MgPdF6 (R-3): calculated and measured properties

Density
- calculated, PBE: 3.89 g/cm³
- calculated, PBE0: 4.02 g/cm³
- calculated, r2SCAN+rVV10: 4.38 g/cm³
- calculated, PBEsol: 4.15 g/cm³
- calculated, r2SCAN: 4.24 g/cm³
- calculated, LDA: 4.54 g/cm³
- measured: 4.21 g/cm³ (LiSbF6 type, X-ray)

Lattice constant c
- calculated, r2SCAN: 13.55 Å
- calculated, PBEsol: 13.5 Å
- measured: 13.48 Å (LiSbF6 type)

Lattice constant a
- calculated, r2SCAN: 4.953 Å
- calculated, PBEsol: 4.978 Å
- measured: 4.98 Å (LiSbF6 type)